Relaxed structures from a DFT study of these cases:
- C on Ga's site with added H near the interface of Al2O3 on GaN(0001)
- C on Ga's site near the interface of Al2O3 on GaN(0001)

They can include metastable forms and reference structures, such as a clean host or a free molecule. Learned potentials proposed many of the starting structures, and made any amorphous part.

A periodic cell (Al52CGa74H4N75O79, charge -1), relaxed in r2SCAN:
285
Lattice="11.4785 0 0 -0.4415 11.47 0 -0.3313 -0.3754 23.6772" pbc="T T T"
N 7.863 5.494 0.031
N 0.792 10.092 0.032
N 8.742 2.456 0.098
N 2.522 4.002 0.094
N 10.955 4.786 0.116
N 6.966 8.555 0.14
N 6.537 0.177 0.219
N 0.337 1.69 0.184
N 4.75 6.261 0.151
N 1.686 7.062 0.242
N 3.906 9.368 0.181
N 10.049 7.83 0.277
N 9.152 10.889 0.272
Ga 5.157 1.485 0.674
Ga 2.158 2.191 0.708
Ga 7.356 3.736 0.665
Ga 4.313 4.471 0.748
Ga 2.544 10.626 0.739
Ga 8.299 0.735 0.836
Ga 10.474 3.01 0.759
Ga 1.222 5.246 0.798
Ga 9.577 6.003 0.79
Ga 6.554 6.749 0.755
Ga 3.486 7.574 0.802
Ga 0.344 8.36 0.819
Ga 5.67 9.832 0.81
Ga 10.965 11.34 0.784
Ga 8.687 9.082 0.868
N 5.183 1.452 2.663
N 2.112 2.21 2.676
N 10.503 2.979 2.712
N 7.395 3.735 2.666
N 4.307 4.498 2.71
N 1.227 5.274 2.74
N 9.61 6.018 2.737
N 6.526 6.791 2.712
N 3.436 7.572 2.743
N 5.645 9.87 2.744
N 2.538 10.632 2.705
N 10.957 11.386 2.727
N 8.285 0.705 2.762
N 0.354 8.34 2.753
N 8.72 9.102 2.789
Ga 3.432 0.945 3.346
Ga 5.641 3.225 3.333
Ga 7.837 5.507 3.348
Ga 6.508 0.196 3.36
Ga 0.354 1.707 3.358
Ga 8.727 2.495 3.365
Ga 2.549 3.987 3.359
Ga 10.941 4.757 3.38
Ga 4.761 6.282 3.35
Ga 1.671 7.057 3.387
Ga 10.055 7.809 3.364
Ga 6.947 8.575 3.378
Ga 3.869 9.368 3.359
Ga 0.793 10.119 3.395
Ga 9.18 10.9 3.374
N 6.52 0.199 5.309
N 3.424 0.951 5.307
N 0.354 1.709 5.316
N 8.744 2.489 5.32
N 5.644 3.238 5.295
N 2.541 3.999 5.317
N 10.944 4.762 5.331
N 7.843 5.529 5.295
N 4.752 6.303 5.302
N 1.654 7.064 5.336
N 10.044 7.819 5.301
N 6.944 8.597 5.309
N 3.864 9.375 5.309
N 0.781 10.112 5.341
N 9.19 10.912 5.313
Ga 4.315 4.515 5.929
Ga 6.528 6.809 5.94
Ga 3.43 7.588 5.938
Ga 8.725 9.116 5.912
Ga 5.633 9.886 5.949
Ga -0.085 -0.071 5.981
Ga 8.292 0.699 5.955
Ga 5.189 1.461 5.955
Ga 2.107 2.22 5.983
Ga 10.513 2.979 5.982
Ga 7.411 3.756 5.953
Ga 1.225 5.279 5.979
Ga 9.606 6.042 5.953
Ga 0.304 8.327 5.981
Ga 2.543 10.641 5.971
N 8.704 9.157 7.814
N -0.055 -0.086 7.941
N 8.301 0.7 7.906
N 5.178 1.468 7.904
N 2.106 2.234 7.947
N 10.538 2.969 7.943
N 7.423 3.76 7.9
N 4.314 4.534 7.872
N 9.605 6.034 7.886
N 6.54 6.828 7.879
N 3.42 7.606 7.885
N 0.26 8.308 7.931
N 5.622 9.911 7.891
N 2.529 10.645 7.925
N 1.224 5.298 7.952
Ga 8.751 2.476 8.542
Ga 5.645 3.259 8.506
Ga 4.766 6.33 8.482
Ga 1.651 7.113 8.514
Ga 6.971 8.642 8.497
Ga 3.874 9.389 8.545
Ga 9.198 10.887 8.54
Ga 6.524 0.221 8.56
Ga 3.423 0.953 8.594
Ga 0.365 1.676 8.639
Ga 2.569 4.023 8.561
Ga 10.91 4.784 8.567
Ga 7.859 5.554 8.564
Ga 0.786 10.049 8.564
Ga 9.908 7.832 8.667
N 5.66 3.292 10.427
N 4.778 6.364 10.402
N 7.026 8.675 10.418
N 6.531 0.27 10.513
N 8.779 2.46 10.478
N 2.581 4.091 10.525
N 10.926 4.773 10.532
N 7.894 5.574 10.524
N 1.654 7.297 10.531
N 3.922 9.418 10.484
N 9.281 10.841 10.481
N 3.393 0.951 10.555
N 0.392 1.589 10.641
N 0.9 9.748 10.55
C 0.621 8.305 10.878
Ga 8.992 8.949 10.898
Ga 1.21 5.387 11.039
Ga 6.553 6.893 11.043
Ga 10.519 2.935 11.132
Ga 7.443 3.758 11.053
Ga 4.398 4.598 11.068
Ga 3.526 7.654 11.115
Ga 5.718 9.927 11.066
Ga 8.354 0.642 11.156
Ga 5.179 1.548 11.174
Ga 2.134 2.284 11.228
Ga 2.589 10.602 11.223
Ga 9.694 6.134 11.291
N 10.944 7.948 11.271
Ga -0.459 11.15 11.28
H 8.424 0.605 12.689
O 6.564 7.342 12.824
O 9.009 8.934 12.812
O 4.837 1.998 12.925
O 7.347 3.393 12.876
O 4.793 4.796 12.896
O 1.051 5.216 12.861
O 3.833 7.448 12.916
O 5.354 9.928 12.871
O 1.852 2.646 13.055
O 10.405 3.066 13.055
O 9.044 6.121 13.104
O -0.184 10.704 13.085
O 2.6 10.909 13.09
Al 8.122 7.659 13.639
Al 5.637 3.354 13.725
Al 0.474 3.721 13.805
Al 5.284 8.306 13.811
Al 8.757 2.905 13.863
Al 10.487 9.227 13.871
Al 4.2 10.806 13.917
Al 3.996 5.996 13.978
O 0.254 8.015 13.963
Al 0.832 6.456 14.119
Al 1.636 -0.174 14.337
Al 2.811 2.587 14.568
O 8.644 1.335 14.732
O -0.34 5.215 14.849
Al 9.273 5.724 14.915
O 2.433 6.133 14.875
O 6.931 8.6 14.85
O 5.501 0.425 14.983
O 0.345 0.958 15.011
O 4.112 3.765 15.005
O 4.226 9.356 14.96
O 5.083 6.828 15.059
O 9.386 7.565 15.122
O 9.477 10.212 15.139
O 3.012 0.958 15.216
O 6.603 2.958 15.236
O 8.956 3.989 15.194
Al 10.136 0.487 15.324
O 1.318 3.265 15.412
Al 6.998 1.145 15.553
O 1.129 10.114 15.572
O 7.462 5.871 15.704
Al 7.984 9.594 15.9
Al 6.485 7.3 16.132
Al 7.446 4.169 16.324
Al 4.457 0.843 16.461
O 7.283 11.071 16.5
Al 0.61 1.938 16.599
Al -0.213 4.952 16.627
Al 2.382 6.426 16.614
Al 4.003 9.12 16.646
Al 4.377 3.987 16.756
O 10.342 1.285 16.873
O 9.702 5.792 16.974
Al 9.588 7.583 17.003
O 2.539 8.152 16.951
Al 1.042 9.226 16.975
O 0.748 6.272 17.07
O 7.947 8.293 17.123
O 6.133 1.385 17.174
O 3.836 2.39 17.274
O 5.289 8.032 17.347
O 5.941 4.489 17.431
O 10.814 8.842 17.401
O 3.931 10.737 17.429
O -0.143 3.441 17.522
O 3.282 5.203 17.501
O 8.509 3.756 17.787
Al 7.156 0.324 18.031
Al 9.605 2.406 18.007
O 1.516 1.38 18.094
O 1.602 9.866 18.591
O 8.489 1.147 18.741
Al 9.057 5.316 18.691
Al 3.278 2.315 18.941
O 9.702 7.211 19.002
Al 5.066 7.662 19.064
Al 10.274 9.251 19.09
Al 1.522 -0.009 19.23
Al 5.89 4.624 19.246
O 5.896 10.758 19.207
O 2.101 3.654 19.346
Al 4.064 10.643 19.327
O -0.629 10.978 19.299
Al 0.286 3.425 19.405
Al 2.934 5.287 19.404
O 8.688 10.086 19.352
O 10.561 2.138 19.532
O 10.697 4.921 19.468
O 4.656 6.007 19.494
O 1.698 6.62 19.527
O 3.759 8.797 19.467
O 3.39 0.617 19.606
Al 9.849 0.45 19.663
O 4.775 3.269 19.692
O 7.546 5.186 19.717
Al 1.953 8.42 19.686
Al -0.182 6.636 19.79
Al 7.107 9.661 19.837
O 6.5 8.066 19.933
O 0.112 8.474 20.081
O 1.56 -0.255 21.158
O 6.722 2.075 21.345
O 0.531 3.591 21.329
O 3.046 5.099 21.321
O 3.973 10.631 21.323
O 9.305 0.606 21.401
O 5.815 4.755 21.529
O 10.788 6.302 21.549
O 2.031 8.662 21.495
O 3.399 2.276 21.583
Al 5.226 2.925 21.559
O 8.962 3.841 21.583
Al 7.611 5.121 21.648
O 7.23 9.749 21.615
Al 3.161 0.457 21.679
O 8.025 6.913 21.725
O 10.025 9.257 21.742
O 4.832 7.642 21.757
Al 0.465 9.598 21.758
Al 8.345 2.117 21.881
Al 2.227 3.621 21.887
Al 10.607 4.51 21.906
Al 6.632 8.061 21.876
Al 4.483 5.89 21.956
Al 3.669 9.01 21.999
Al 9.639 7.515 22.124
Al 8.752 10.462 22.13
H -0.006 1.298 22.839
H 6.235 -0.22 22.875
H 1.349 6.71 22.898
N 3.091 0.51 23.659
N 5.259 2.864 23.651

A periodic cell (Al52CGa74H4N75O79, net moment 1 μB), relaxed in r2SCAN:
285
Lattice="11.4785 0 0 -0.4415 11.47 0 -0.3313 -0.3754 23.6772" pbc="T T T"
N 7.865 5.496 0.042
N 0.798 10.092 0.035
N 8.745 2.457 0.111
N 2.531 4.004 0.091
N 10.958 4.787 0.121
N 6.967 8.554 0.149
N 6.544 0.176 0.232
N 0.342 1.692 0.188
N 4.755 6.263 0.162
N 1.692 7.063 0.247
N 3.912 9.368 0.186
N 10.05 7.832 0.289
N 9.155 10.888 0.281
Ga 5.164 1.485 0.676
Ga 2.165 2.193 0.704
Ga 7.361 3.737 0.674
Ga 2.552 10.629 0.738
Ga 8.305 0.735 0.849
Ga 10.479 3.011 0.764
Ga 4.319 4.471 0.752
Ga 1.228 5.244 0.795
Ga 9.581 6.003 0.797
Ga 6.56 6.751 0.768
Ga 3.492 7.575 0.807
Ga 0.348 8.36 0.822
Ga 5.676 9.831 0.821
Ga 10.968 11.342 0.786
Ga 8.688 9.084 0.878
N 5.195 1.452 2.669
N 2.121 2.21 2.675
N 10.51 2.981 2.719
N 7.404 3.737 2.679
N 4.317 4.499 2.717
N 1.236 5.269 2.738
N 9.619 6.02 2.748
N 6.54 6.796 2.731
N 3.452 7.572 2.747
N 2.554 10.634 2.704
N 10.96 11.389 2.731
N 8.295 0.703 2.779
N 0.364 8.34 2.76
N 8.729 9.101 2.802
N 5.66 9.866 2.761
Ga 3.443 0.948 3.342
Ga 5.65 3.226 3.338
Ga 6.516 0.195 3.369
Ga 0.363 1.71 3.354
Ga 8.736 2.495 3.371
Ga 2.559 3.986 3.357
Ga 10.95 4.758 3.381
Ga 7.848 5.508 3.36
Ga 4.774 6.282 3.356
Ga 1.688 7.05 3.371
Ga 10.063 7.81 3.368
Ga 6.965 8.577 3.402
Ga 3.881 9.367 3.363
Ga 0.807 10.129 3.379
Ga 9.187 10.895 3.389
N 6.528 0.197 5.323
N 3.437 0.957 5.306
N 0.361 1.713 5.316
N 8.752 2.486 5.331
N 5.655 3.24 5.303
N 2.553 3.999 5.319
N 10.953 4.762 5.338
N 7.86 5.532 5.316
N 4.773 6.304 5.312
N 1.685 7.05 5.316
N 10.068 7.818 5.316
N 6.978 8.6 5.348
N 3.883 9.372 5.319
N 0.802 10.132 5.321
N 9.196 10.897 5.34
Ga 4.325 4.516 5.933
Ga 3.447 7.583 5.938
Ga 0.36 8.337 5.909
Ga -0.074 -0.065 5.973
Ga 8.3 0.697 5.961
Ga 5.198 1.465 5.957
Ga 2.117 2.221 5.979
Ga 10.521 2.978 5.981
Ga 7.419 3.755 5.959
Ga 1.237 5.275 5.975
Ga 9.624 6.039 5.957
Ga 6.541 6.808 5.955
Ga 8.761 9.105 5.959
Ga 5.65 9.883 5.962
Ga 2.562 10.648 5.96
N 0.371 8.337 7.834
N -0.055 -0.075 7.934
N 8.308 0.689 7.917
N 5.186 1.473 7.909
N 2.111 2.235 7.945
N 10.536 2.969 7.947
N 7.431 3.768 7.913
N 4.32 4.538 7.88
N 9.63 6.05 7.916
N 6.55 6.833 7.904
N 3.436 7.599 7.893
N 8.794 9.106 7.915
N 5.655 9.895 7.915
N 2.554 10.652 7.916
N 1.225 5.291 7.951
Ga 8.751 2.474 8.546
Ga 5.647 3.264 8.512
Ga 4.772 6.329 8.5
Ga 1.669 7.101 8.511
Ga 10.131 7.822 8.527
Ga 7.011 8.631 8.517
Ga 3.882 9.384 8.538
Ga 0.803 10.078 8.532
Ga 6.525 0.222 8.559
Ga 3.427 0.956 8.592
Ga 0.369 1.684 8.632
Ga 2.574 4.021 8.56
Ga 10.919 4.768 8.579
Ga 7.867 5.561 8.565
Ga 9.214 10.9 8.564
N 5.641 3.3 10.438
N 4.737 6.388 10.427
N 6.501 0.267 10.507
N 8.753 2.478 10.483
N 2.564 4.089 10.526
N 7.883 5.613 10.529
N 1.461 7.301 10.532
N 10.464 7.884 10.508
N 7.088 8.677 10.45
N 3.882 9.405 10.481
N 0.749 9.732 10.508
N 9.248 10.908 10.509
N 3.361 0.926 10.552
N 0.374 1.605 10.63
N 10.887 4.755 10.552
C 0.385 8.316 10.781
Ga 1.169 5.362 11.043
Ga 7.422 3.773 11.06
Ga 4.374 4.604 11.083
Ga 6.521 6.903 11.082
Ga 3.415 7.661 11.121
Ga 8.905 9.124 11.089
Ga 5.688 9.929 11.065
Ga 8.3 0.69 11.174
Ga 5.148 1.54 11.17
Ga 2.121 2.273 11.227
Ga 10.496 2.923 11.152
Ga 2.518 10.568 11.219
Ga 9.647 6.079 11.318
Ga -0.48 11.205 11.286
H 8.344 0.61 12.704
O 6.616 7.395 12.842
O 4.814 1.969 12.929
O 7.33 3.399 12.876
O 4.781 4.797 12.916
O 1.076 5.107 12.858
O 3.855 7.493 12.899
O 9.136 8.952 12.902
O 5.361 9.966 12.872
O 1.841 2.537 13.063
O 10.392 3.028 13.072
O 9.057 6.128 13.125
O -0.179 10.746 13.067
O 2.581 10.866 13.082
O 0.219 7.869 13.611
Al 5.614 3.33 13.745
Al 8.187 7.691 13.687
Al 0.484 3.646 13.821
Al 5.314 8.354 13.818
Al 8.73 2.903 13.885
Al 4.014 6.053 13.946
Al 4.191 10.851 13.918
Al 10.67 9.238 14.03
Al 0.839 6.386 14.068
Al 1.604 -0.219 14.316
Al 2.822 2.484 14.565
O 8.646 1.323 14.735
O 2.453 6.128 14.832
O -0.318 5.175 14.856
Al 9.304 5.719 14.937
O 6.965 8.624 14.864
O 5.51 0.454 14.994
O 4.129 3.646 15.006
O 5.098 6.863 15.045
O 4.243 9.397 14.963
O 0.367 0.903 15.081
O 3.008 0.824 15.222
O 6.637 2.956 15.227
O 8.959 3.994 15.203
O 9.472 7.564 15.154
O 9.477 10.225 15.189
O 0.78 9.852 15.337
Al 10.134 0.492 15.352
O 1.352 3.204 15.405
Al 7.011 1.151 15.574
O 7.484 5.891 15.703
Al 7.993 9.618 15.94
Al 6.502 7.312 16.136
Al 7.447 4.183 16.322
Al 4.48 0.834 16.486
O 7.276 11.085 16.533
Al 0.605 1.956 16.626
Al -0.192 4.993 16.647
Al 2.402 6.456 16.567
Al 4.353 3.964 16.746
Al 4.038 9.132 16.651
O 10.324 1.349 16.872
O 2.542 8.198 16.86
Al 0.988 9.183 16.911
O 9.713 5.79 16.993
O 0.746 6.371 16.976
Al 9.584 7.578 17.037
O 7.943 8.285 17.13
O 6.137 1.405 17.193
O 3.816 2.367 17.28
O 5.295 8.028 17.348
O 5.923 4.488 17.407
O 10.781 8.853 17.425
O 3.945 10.738 17.44
O -0.093 3.483 17.532
O 3.257 5.206 17.466
O 8.499 3.774 17.796
Al 9.584 2.427 18.031
Al 7.154 0.346 18.06
O 1.505 1.373 18.1
O 1.566 9.863 18.512
Al 9.055 5.323 18.709
O 8.487 1.167 18.767
Al 3.295 2.314 18.964
O 9.693 7.209 19.018
Al 5.064 7.664 19.067
Al 10.268 9.274 19.108
Al 1.521 -0.018 19.22
Al 5.888 4.624 19.226
O 5.897 10.77 19.224
O 2.116 3.658 19.35
Al 4.077 10.645 19.342
O -0.634 10.994 19.312
Al 0.296 3.438 19.411
Al 2.927 5.301 19.391
O 3.743 8.802 19.434
O 8.681 10.101 19.358
O 10.561 2.159 19.534
O 10.701 4.933 19.477
O 4.65 6.003 19.465
O 1.682 6.63 19.488
O 3.39 0.605 19.603
Al 9.852 0.47 19.681
O 4.792 3.262 19.686
O 7.535 5.192 19.72
Al 1.94 8.435 19.662
Al -0.191 6.649 19.811
O 6.494 8.076 19.938
Al 7.106 9.669 19.852
O 0.112 8.488 20.082
O 1.572 -0.271 21.148
O 0.535 3.6 21.33
O 3.041 5.117 21.314
O 3.977 10.622 21.321
O 9.313 0.614 21.417
O 6.726 2.073 21.354
O 5.808 4.757 21.538
O 2.036 8.655 21.48
O 3.403 2.278 21.57
Al 5.234 2.928 21.563
O 8.961 3.847 21.588
O 10.79 6.312 21.562
O 7.232 9.751 21.627
Al 3.166 0.454 21.677
Al 7.604 5.123 21.654
O 8.022 6.914 21.731
O 10.024 9.257 21.746
O 4.828 7.64 21.752
Al 0.47 9.593 21.761
Al 8.347 2.122 21.894
Al 2.233 3.629 21.881
Al 10.607 4.514 21.91
Al 6.63 8.062 21.884
Al 4.479 5.89 21.97
Al 3.666 9.005 22.006
Al 9.632 7.519 22.137
Al 8.755 10.466 22.139
H -0.006 1.299 22.843
H 6.247 -0.225 22.887
H 1.356 6.713 22.904
N 3.098 0.511 23.656
N 5.264 2.865 23.658

A periodic cell (Al52CGa74H4N75O79, charge +1), relaxed in r2SCAN:
285
Lattice="11.4785 0 0 -0.4415 11.47 0 -0.3313 -0.3754 23.6772" pbc="T T T"
N 7.855 5.492 0.043
N 0.793 10.082 0.047
N 8.734 2.453 0.125
N 2.522 3.999 0.071
N 10.95 4.777 0.127
N 6.534 0.164 0.245
N 0.332 1.681 0.201
N 4.746 6.259 0.186
N 6.956 8.55 0.157
N 3.898 9.356 0.191
N 1.679 7.053 0.259
N 10.037 7.827 0.302
N 9.15 10.89 0.289
Ga 5.154 1.477 0.676
Ga 2.155 2.19 0.703
Ga 7.347 3.733 0.683
Ga 2.543 10.621 0.749
Ga 10.471 3 0.78
Ga 4.307 4.457 0.754
Ga 1.221 5.23 0.802
Ga 9.57 5.993 0.806
Ga 6.555 6.744 0.782
Ga 3.476 7.566 0.827
Ga 0.338 8.348 0.836
Ga 5.661 9.818 0.836
Ga 10.962 11.329 0.806
Ga 8.294 0.725 0.864
Ga 8.676 9.083 0.89
N 5.181 1.423 2.674
N 2.11 2.182 2.681
N 10.499 2.952 2.735
N 7.392 3.712 2.688
N 4.303 4.47 2.723
N 1.223 5.239 2.748
N 6.53 6.77 2.746
N 2.541 10.604 2.716
N 10.949 11.356 2.749
N 8.285 0.672 2.794
N 9.608 5.993 2.76
N 3.436 7.546 2.766
N 0.351 8.31 2.775
N 8.717 9.076 2.816
N 5.644 9.835 2.777
Ga 5.637 3.194 3.341
Ga 6.503 0.165 3.378
Ga 3.43 0.915 3.351
Ga 0.351 1.675 3.367
Ga 8.722 2.465 3.381
Ga 2.546 3.954 3.366
Ga 10.938 4.729 3.394
Ga 7.837 5.478 3.373
Ga 4.761 6.253 3.363
Ga 1.672 7.019 3.387
Ga 10.05 7.781 3.384
Ga 6.954 8.549 3.418
Ga 3.866 9.338 3.384
Ga 0.795 10.095 3.396
Ga 9.177 10.863 3.412
N 6.515 0.148 5.333
N 3.421 0.896 5.321
N 0.345 1.651 5.334
N 8.735 2.436 5.343
N 5.642 3.189 5.309
N 2.537 3.947 5.333
N 7.847 5.484 5.334
N 4.757 6.258 5.324
N 1.665 7.003 5.338
N 10.055 7.77 5.338
N 3.865 9.324 5.345
N 0.785 10.075 5.341
N 10.937 4.714 5.357
N 6.969 8.555 5.369
N 9.186 10.843 5.37
Ga 4.316 4.465 5.929
Ga 0.342 8.287 5.94
Ga 8.286 0.645 5.971
Ga 5.182 1.412 5.961
Ga 2.102 2.162 5.981
Ga 10.506 2.921 5.982
Ga 7.404 3.704 5.968
Ga 1.221 5.225 5.985
Ga 9.609 5.994 5.978
Ga 6.527 6.762 5.964
Ga 3.428 7.531 5.954
Ga 8.75 9.05 5.991
Ga 5.636 9.836 5.973
Ga 2.535 10.589 5.99
Ga -0.524 11.34 6.006
N 8.293 0.619 7.93
N 5.166 1.402 7.916
N 2.095 2.149 7.95
N 10.519 2.89 7.949
N 7.415 3.701 7.93
N 4.315 4.471 7.878
N 9.613 5.991 7.949
N 6.532 6.773 7.917
N 3.409 7.529 7.917
N 0.348 8.265 7.877
N 5.641 9.835 7.929
N 1.209 5.222 7.974
N 8.788 9.027 7.961
N 2.509 10.564 7.959
N -0.5 11.295 7.98
Ga 5.628 3.188 8.516
Ga 2.571 3.935 8.525
Ga 4.756 6.261 8.495
Ga 1.643 7.034 8.537
Ga 6.991 8.569 8.534
Ga 3.87 9.318 8.544
Ga 6.51 0.163 8.571
Ga 3.413 0.868 8.596
Ga 0.349 1.6 8.629
Ga 8.735 2.401 8.553
Ga 10.894 4.685 8.571
Ga 7.842 5.497 8.573
Ga 10.129 7.748 8.592
Ga 0.777 9.966 8.643
Ga 9.194 10.832 8.584
N 4.723 6.306 10.426
N 6.481 0.218 10.523
N 8.737 2.399 10.495
N 5.618 3.213 10.452
N 2.577 3.964 10.485
N 10.858 4.659 10.547
N 7.843 5.539 10.546
N 7.054 8.617 10.473
N 3.869 9.332 10.481
N 9.225 10.832 10.528
N 3.356 0.815 10.559
N 0.346 1.508 10.624
N 1.47 7.146 10.563
N 10.424 7.741 10.607
N 0.731 9.599 10.691
Ga 1.176 5.201 10.946
Ga 7.401 3.691 11.045
Ga 10.482 2.833 11.149
Ga 4.358 4.525 11.068
Ga 6.488 6.843 11.096
Ga 3.42 7.585 11.09
C 0.377 8.059 11.144
Ga 8.869 9.055 11.096
Ga 5.654 9.889 11.084
Ga 8.278 0.618 11.203
Ga 5.111 1.467 11.188
Ga 2.106 2.156 11.159
Ga 9.604 5.99 11.297
Ga 2.499 10.461 11.253
Ga -0.512 11.118 11.321
O 0.391 7.833 12.566
H 8.328 0.541 12.735
O 1.13 4.994 12.775
O 7.317 3.343 12.865
O 4.793 4.79 12.9
O 6.548 7.39 12.855
O 3.865 7.536 12.874
O 9.06 8.968 12.927
O 5.286 10.043 12.879
O 4.701 1.957 12.969
O 1.847 2.408 12.98
O 10.425 2.995 13.087
O 9.067 6.176 13.123
O -0.313 10.741 13.144
O 2.506 10.768 13.102
Al 5.613 3.32 13.745
Al 0.577 3.551 13.736
Al 0.885 6.436 13.732
Al 8.107 7.68 13.679
Al 5.264 8.444 13.814
Al 8.743 2.94 13.893
Al 4.049 6.088 13.883
Al 4.116 10.972 13.982
Al 10.421 9.333 14.147
Al 1.113 11.056 14.33
Al 2.94 2.343 14.401
O 2.413 6.254 14.666
O 8.676 1.377 14.766
O -0.223 5.402 14.788
O 6.937 8.666 14.847
Al 9.402 5.8 14.908
O 5.581 0.525 15.01
O 4.141 3.594 14.969
O 4.263 9.484 14.988
O 3.132 0.683 15.146
O 8.999 4.095 15.147
O 5.043 6.885 15.076
O 9.644 7.716 15.068
O 0.619 9.444 15.136
O 6.684 3.026 15.213
O 0.481 0.699 15.291
O 1.425 3.099 15.265
O 9.371 10.342 15.251
Al 10.177 0.584 15.405
Al 7.052 1.228 15.609
O 7.543 6.018 15.617
Al 7.899 9.694 15.959
Al 6.475 7.356 16.125
Al 7.467 4.295 16.251
Al 2.494 6.577 16.411
Al 4.54 0.886 16.507
Al 0.694 2.075 16.632
Al -0.067 5.253 16.608
O 7.227 11.144 16.592
Al 4.319 3.993 16.697
Al 4.1 9.236 16.682
O 10.361 1.656 16.784
O 0.775 6.786 16.811
O 2.66 8.271 16.788
Al 0.914 8.851 16.834
O 9.774 5.892 16.909
Al 9.561 7.66 17.048
O 7.925 8.312 17.076
O 6.166 1.519 17.22
O 3.805 2.393 17.26
O 5.907 4.573 17.329
O 3.181 5.253 17.342
O 5.334 8.102 17.356
O 10.691 8.96 17.415
O 0.211 3.743 17.452
O 4.017 10.817 17.485
O 8.505 3.895 17.734
Al 9.493 2.502 18.023
Al 7.117 0.414 18.108
O 1.532 1.451 18.13
O 1.505 9.81 18.414
O 8.498 1.215 18.749
Al 9.055 5.401 18.695
Al 3.289 2.332 18.958
O 9.653 7.219 18.981
Al 1.555 -0.028 19.15
Al 5.062 7.702 19.065
Al 10.29 9.396 19.096
Al 5.881 4.652 19.169
Al 0.336 3.536 19.335
O 5.915 10.831 19.288
O -0.624 11.099 19.269
O 10.564 2.277 19.434
O 2.166 3.713 19.364
O 10.7 4.996 19.42
Al 2.911 5.364 19.371
O 4.63 6.026 19.377
O 1.637 6.665 19.428
O 3.733 8.84 19.419
O 8.692 10.163 19.376
Al 4.105 10.674 19.392
O 3.387 0.603 19.591
Al 1.919 8.472 19.635
Al 9.88 0.569 19.687
O 4.823 3.27 19.652
O 7.521 5.213 19.697
Al -0.234 6.698 19.827
O 6.489 8.12 19.94
Al 7.124 9.708 19.878
O 0.076 8.527 20.067
O 1.575 -0.293 21.12
O 6.732 2.088 21.342
O 0.532 3.652 21.287
O 3.034 5.17 21.304
O 3.968 10.626 21.337
O 9.342 0.662 21.415
O 3.401 2.293 21.541
Al 5.237 2.943 21.541
O 5.79 4.78 21.533
O 2.021 8.644 21.462
O 8.955 3.864 21.58
Al 7.589 5.136 21.647
O 10.761 6.327 21.558
O 7.246 9.77 21.647
Al 3.147 0.462 21.678
O 8.008 6.926 21.727
O 4.82 7.644 21.74
Al 2.231 3.658 21.848
O 10.025 9.275 21.762
Al 0.468 9.596 21.776
Al 8.339 2.147 21.918
Al 10.602 4.521 21.921
Al 6.622 8.079 21.893
Al 4.47 5.9 22.006
Al 3.647 9.001 22.012
Al 8.768 10.498 22.145
Al 9.613 7.537 22.155
H 6.242 -0.244 22.902
H -0.023 1.285 22.857
H 1.35 6.704 22.916
N 3.085 0.507 23.653
N 5.257 2.858 23.654
